## Ti-decorated Σ5 (310)[001] symmetric tilt GB in face-centred cubic Al, GB solute coverage = 0.99 atoms nm⁻²
RPBE results
remark: the same calculation in r2SCAN missed its lab check
segregation energy at the most favorable segregation site, referenced to the lowest-energy bulk Al site (negative means segregation is favorable): -0.09 eV